- amorphous SiO$_{2}$ with 4.1 OH/nm², HfCl4 adsorbed on a full inhibitor layer of (3-aminopropyl)triethoxysilane (bound by APTES + H* → SiC7H18NO2* + C2H6O; 1.4 per nm²), surface cell area 1.45 nm², p = 10 Pa: transition-state theory on optB88-vdW//r²SCAN+rVV10 (remark: not checked against measurements; one patch of a glass that a learned potential made; the slab has a lower form; with estimated vibrations) log10 of the equilibrium fractional coverage of the molecular (non-dissociated) precursor state at 250 °C, ignoring its reactions -5.4
- non-crystalline Si$_{3}$N$_{4}$ with 4.3 surface NH$_{2}$ and 4.3 surface NH per square nanometer, tricarbonyl(2,3-dimethylbutadiene)ruthenium adsorbed on a full inhibitor layer of acetic acid (bound by AcOH + NH2* → C2H3O2* + NH3; 4.3 per nm²), less one molecule per cell,, surface cell area 1.16 nm², p = 10 Pa: transition-state theory on optB88-vdW//r²SCAN+rVV10 (remark: not checked against measurements; one patch of a glass that a learned potential made; the slab has a lower form; with estimated vibrations) log10 of the equilibrium fractional coverage of the molecular (non-dissociated) precursor state at 250 °C, ignoring its reactions -6.2
- amorphous Al2O3 with 7.2 OH per nm², methoxo(methyl)bis(methylcyclopentadienyl)hafnium adsorbed, 2.22 nm² cell, gas at 10 Pa: transition-state theory on rev-vdW-DF2//r²SCAN+rVV10 (remark: not checked against measurements; includes a rearrangement of the surface; one patch of a glass that a learned potential made; the slab has a lower form) log10 of the equilibrium fractional coverage of the molecular (non-dissociated) precursor state at 250 °C, ignoring its reactions -8.8
- bare TiN(100), RuO4 adsorbed on a full inhibitor layer of benzotriazole (bound by benzotriazole → C6H4N3* + ½ H2; 5.0 per nm²), less one molecule per cell,, 1.78 nm² cell, gas at 10 Pa: transition-state theory on optB88-vdW//r²SCAN+rVV10 (remark: not checked against measurements; it binds more strongly between the inhibitors; the adsorbed precursor is ionized, so this holds only at about one per cell; with estimated vibrations) log10 of the equilibrium fractional coverage of the molecular (non-dissociated) precursor state at 250 °C, ignoring its reactions -5.4
- bare ruthenium(0001), HfCl4 adsorbed on a full inhibitor layer of acetic acid (bound by AcOH → C2H3O2* + ½ H2; 7.6 per nm²), surface cell area 1.57 nm², p = 10 Pa: transition-state theory on r²SCAN+rVV10 (remark: not checked against measurements; with estimated vibrations) log10 of the equilibrium fractional coverage of the molecular (non-dissociated) precursor state at 250 °C, ignoring its reactions -9.9
- bare molybdenum(110), bis(ethylbenzene)molybdenum adsorbed on a full inhibitor layer of aniline (bound by aniline → C6H6N* + ½ H2; 2.6 per nm²), surface cell area 1.54 nm², p = 10 Pa: transition-state theory on optB88-vdW//r²SCAN+rVV10 (remark: not checked against measurements; a structure isn't fully relaxed; with estimated vibrations) log10 of the equilibrium fractional coverage of the molecular (non-dissociated) precursor state at 250 °C, ignoring its reactions -4.9
- disordered RuO$_{2}$/Ru(0001) with 3.8 OH nm⁻², a stand-in for ruthenium's native oxide, HfCl4 adsorbed, surface cell area 1.57 nm², p = 10 Pa: transition-state theory on r²SCAN+rVV10 (remark: not checked against measurements; includes a change of the surface's moments; one patch of a glass that a learned potential made) log10 of the equilibrium fractional coverage of the molecular (non-dissociated) precursor state at 250 °C, ignoring its reactions 0.0
- native oxide of molybdenum, modeled as amorphous MoO$_{3}$ with 4.1 OH per nm², HfCl4 adsorbed on a full inhibitor layer of 3-hexyne (bound by hexyne + H* → C6H11*; 2.7 per nm²), surface cell area 1.46 nm², p = 10 Pa: transition-state theory on rev-vdW-DF2//r²SCAN+rVV10 (remark: not checked against measurements; one patch of a glass that a learned potential made; with estimated vibrations) log10 of the equilibrium fractional coverage of the molecular (non-dissociated) precursor state at 250 °C, ignoring its reactions -6.1
- bare tungsten(110), tetrakis(ethylmethylamido)hafnium adsorbed on a full inhibitor layer of pyridine (bound by pyridine → C5H4N* + ½ H2; 4.7 per nm²), less one molecule per cell,, surface cell area 1.48 nm², p = 10 Pa: transition-state theory on r²SCAN+rVV10 (remark: not checked against measurements; with estimated vibrations) log10 of the equilibrium fractional coverage of the molecular (non-dissociated) precursor state at 250 °C, ignoring its reactions -6.5
- amorphous Ta$_{2}$O$_{5}$ with 4.7 OH/nm², MoCl5 adsorbed on a full inhibitor layer of (dimethylamino)trimethylsilane (bound by SiMe3(NMe2) + H* → SiC3H9* + C2H7N; 3.9 per nm²), less one molecule per cell,, surface cell area 1.27 nm², p = 10 Pa: transition-state theory on optB88-vdW//r²SCAN+rVV10 (remark: not checked against measurements; one patch of a glass that a learned potential made; the slab has a lower form; with estimated vibrations) log10 of the equilibrium fractional coverage of the molecular (non-dissociated) precursor state at 400 °C, ignoring its reactions -8.5
- bare cobalt(0001), 3-hexyne adsorbed, surface cell area 0.84 nm², p = 10 Pa: transition-state theory on optB88-vdW//r²SCAN+rVV10 (remark: not checked against measurements) log10 of the equilibrium fractional coverage of the molecular (non-dissociated) precursor state at 250 °C, ignoring its reactions 0.0
- OH-covered wurtzite CoO(0001) (5.7 bridging OH/nm²) as a model for the native oxide on Co, tetrakis(dimethylamido)molybdenum adsorbed, surface cell area 1.40 nm², p = 10 Pa: transition-state theory on r²SCAN+rVV10 (remark: not checked against measurements; an electron probably moves on adsorption; includes a rearrangement of the surface) log10 of the equilibrium fractional coverage of the molecular (non-dissociated) precursor state at 250 °C, ignoring its reactions 0.0
- amorphous TiO2 with 4.1 OH per nm², tetrakis(dimethylamido)titanium adsorbed on a full inhibitor layer of bis(dimethylamino)dimethylsilane (bound by SiMe2(NMe2)2 + H* → SiC4H12N* + C2H7N; 2.0 per nm²), less one molecule per cell,, 1.46 nm² cell, gas at 10 Pa: transition-state theory on r²SCAN+rVV10 (remark: not checked against measurements; one patch of a glass that a learned potential made; with estimated vibrations) log10 of the equilibrium fractional coverage of the molecular (non-dissociated) precursor state at 250 °C, ignoring its reactions -6.5
- amorphous HfO$_{2}$ with 6.7 OH/nm², HfI4 adsorbed on a full inhibitor layer of aniline (bound by aniline + OH* → C6H6N* + H2O; 4.2 per nm²), surface cell area 1.19 nm², p = 10 Pa: transition-state theory on ωB97M-V//r²SCAN+rVV10 (remark: not checked against measurements; one patch of a glass that a learned potential made; with estimated vibrations) log10 of the equilibrium fractional coverage of the molecular (non-dissociated) precursor state at 250 °C, ignoring its reactions -8.0
- bare copper(111), tricarbonyl(trimethylenemethane)ruthenium adsorbed on a full inhibitor layer of aniline (bound by aniline → C6H6N* + ½ H2; 5.4 per nm²), less one molecule per cell,, surface cell area 1.48 nm², p = 10 Pa: transition-state theory on r²SCAN+rVV10 (remark: not checked against measurements; with estimated vibrations) log10 of the equilibrium fractional coverage of the molecular (non-dissociated) precursor state at 250 °C, ignoring its reactions -9.9
- adsorbate-free (010) face of NiSi (Miller indices referred to the Pnma cell with b shortest), butanethiol adsorbed, surface cell area 1.13 nm², p = 10 Pa: transition-state theory on rev-vdW-DF2//r²SCAN+rVV10 (remark: not checked against measurements; the slab has a lower form) log10 of the equilibrium fractional coverage of the molecular (non-dissociated) precursor state at 250 °C, ignoring its reactions -2.7